{"compound": "(0001)-oriented YLaO3 surface", "space_group": "R-3, No. 148", "system": "10.2 Å thick layer", "method": "HSE", "computed smallest direct gap [eV]": 3.102}
{"compound": "AlGa4Cu3La2", "space_group": "P-4m2, No. 115", "system": "substitutional Hf impurity at the La site, substitution level 1/8", "method": "r²SCAN", "density of states within about 0.4 eV of the Fermi level [states/eV per atom]": 0.403}
{"compound": "Ru7Hf4Si6", "space_group": "Im-3m, No. 229", "system": "neutral missing Hf atom, 34-site supercell, all Δμ = 0 relative to the elemental phases", "method": "LAK", "remark": "doubtful: it includes the strain energy of another functional's geometry", "formation energy [eV]": 4.43}
{"compound": "ordered In0.125Ga0.5Al0.375N", "space_group": "Pm, No. 6", "method": "HSE", "computed widest gap near the Fermi level [eV]": 3.217, "computed gap between filled and empty levels [eV]": 3.217}
{"compound": "Ta2O5", "space_group": "Cmmm, No. 65", "system": "substitutional C impurity at the O site (site 1 of 3), substitution level 1/20", "method": "HISS", "computed widest gap near the Fermi level [eV]": 2.866, "computed gap between filled and empty levels [eV]": 2.866, "net spin moment of the cell [μB]": 2, "largest spin moment on one atom [μB]": 1.129, "measured": "Ta2O5 (phase not stated): band gap = 4.0 eV (n-type)"}
{"compound": "Hf5Te8", "space_group": "C2/m, No. 12", "method": "HSE", "density of states within about 0.4 eV of the Fermi level [states/eV per atom]": 0.369}
{"compound": "(010)-oriented Fe2C surface", "space_group": "Pbcm, No. 57", "system": "7.3 Å thick layer", "method": "PBEsol+DMFT", "computed band gap [eV]": 0.00}
{"compound": "Co4LaCaGe4", "space_group": "P4/mmm, No. 123", "system": "substitutional Y impurity at the La site, substitution level 1/4", "method": "PET-OMat-S (machine-learned potential)", "substitution energy [eV]": -0.03}
{"compound": "InPt2Np2", "space_group": "P4/mbm, No. 127", "method": "r2SCAN+SOC", "net magnetic moment [μB per atom]": 1.42}
{"compound": "Ru3Ta3GeSi2", "space_group": "P-62m, No. 189", "method": "r²SCAN", "volume [Å³ per atom]": 14.9}
{"compound": "NbZr4C5", "space_group": "R-3m, No. 166", "method": "r²SCAN", "formation energy [eV per atom]": -1.00}
{"compound": "ordered GeS0.25Se0.75", "space_group": "P21/m, No. 11", "method": "r2SCAN+rVV10", "bulk modulus [GPa]": 29}
{"compound": "Ga4CuNi3Ca2", "space_group": "P-4m2, No. 115", "system": "neutral Ni-on-Ga antisite (site 3 of 3), 30-site supercell, all Δμ = 0 relative to the elemental phases", "method": "r2SCAN+rVV10", "formation energy [eV]": 1.25}
{"compound": "Zr2HfSrN4", "space_group": "R3m, No. 160", "system": "substitutional Pb impurity at the Zr site (site 2 of 2), substitution level 1/8", "method": "HSE", "remark": "doubtful", "density of states within about 0.4 eV of the Fermi level [states/eV per atom]": 0.189}
{"compound": "CuBaPS4", "space_group": "I-4, No. 82", "system": "substitutional Zn impurity at the Cu site, substitution level 1/4", "method": "r²SCAN", "lattice constant a [Å]": 6.774, "lattice constant c [Å]": 8.026, "mean distance from the doped site to its 4 nearest neighbours [Å]": 2.318, "change in volume per atom [%]": 0.117}
{"compound": "Zn2IrTi", "space_group": "F-43m, No. 216", "method": "GGA-PBEsol", "lowest optical phonon at the zone centre (negative if imaginary) [cm⁻¹]": 119.5}
{"compound": "PbLiNaGeCl6", "space_group": "R3, No. 146", "method": "GGA-PBEsol", "density [g/cm³]": 3.433, "mean distance to the nearest neighbour [Å]": 2.538, "lattice constant a [Å]": 6.935, "lattice constant c [Å]": 18.20, "mean distance from Li to its 6 nearest neighbours [Å]": 2.618, "mean distance from Na to its 6 nearest neighbours [Å]": 2.758}
{"compound": "(100)-oriented Cu4Ni4Pd surface", "space_group": "I4/mmm, No. 139", "system": "7.6 Å thick layer", "method": "HSE", "density of states within about 0.2 eV of the Fermi level [states/eV per atom]": 0.236, "spin polarisation near the Fermi level [%]": 13.48, "largest spin moment on one atom [μB]": 0.908}
{"compound": "MoBr4", "space_group": "C2/m, No. 12", "system": "substitutional Se impurity at the Br site (site 1 of 3), substitution level 1/24", "method": "LDA", "remark": "doubtful: the moment doesn't fit the electron count, so bands are partly filled on this k-mesh", "computed gap between filled and empty levels [eV]": 0.000}
{"compound": "Cd2BaCs2Te4", "space_group": "C2/m, No. 12", "method": "r²SCAN", "lattice constant a [Å]": 18.38, "lattice constant b [Å]": 4.804, "lattice constant c [Å]": 9.241, "density [g/cm³]": 4.935, "mean distance to the nearest neighbour [Å]": 3.142, "β of the conventional cell [°]": 110.1}
{"compound": "Zr8NO3", "space_group": "C2/m, No. 12", "system": "neutral O interstitial, 36-site supercell, all Δμ = 0 relative to the elemental phases", "method": "MACE-MPA-0 (machine-learned potential)", "formation energy [eV]": -4.84}
{"compound": "A15 PtNb3", "space_group": "Pm-3n, No. 223", "system": "substitutional Cr impurity at the Nb site, substitution level 1/24", "method": "r2SCAN+rVV10", "substitution energy [eV]": 0.60}
{"compound": "TiSi6C7", "space_group": "Imm2, No. 44", "method": "optB88-vdW", "remark": "doubtful: it includes the strain energy of another functional's geometry", "formation energy [eV per atom]": -0.25}
{"compound": "double perovskite MoFeCa2O6", "method": "HSE", "remark": "doubtful", "computed band gap [eV]": 0.00}
{"compound": "(100)-oriented perovskite FeNaF3 surface", "system": "11.3 Å thick layer", "method": "HISS", "remark": "doubtful: this k-mesh is coarse for a metal", "ionization potential [eV]": 6.41}
{"compound": "AlAu", "space_group": "P-6m2, No. 187", "system": "substitutional Sn impurity at the Al site, substitution level 1/12", "method": "optB88-vdW", "remark": "doubtful: it includes the strain energy of another functional's geometry", "substitution energy [eV]": 1.34}
{"compound": "La8AsTe4S3", "space_group": "R-3m, No. 166", "method": "GGA-PBEsol", "density of states within about 0.4 eV of the Fermi level [states/eV per atom]": 0.490}
{"compound": "(10-10)-oriented CoIrTa surface", "space_group": "P63/mmc, No. 194", "system": "3.7 Å thick layer", "method": "HSE", "work function [eV]": 4.11}
{"compound": "Ag2Al2SSe3", "space_group": "C2", "system": "(100) surface, 10.8 Å film", "method": "HSE", "electron affinity [eV]": 4.24}
{"compound": "(10-10)-oriented Al3Ni2CoZr3 surface", "space_group": "P-62m, No. 189", "system": "5.9 Å thick layer", "method": "PET-OMat-S (machine-learned potential)", "surface energy [J/m²]": 1.91}
{"compound": "Nb5Ta2", "system": "(0001) slab, thickness ≈ 13 Å, indexed as {111} in the underlying cubic cell", "method": "HISS", "work function [eV]": 3.86}
{"compound": "BiGa4In", "system": "(11-20) slab, approximately 7 Å thick", "method": "N12", "work function [eV]": 3.71}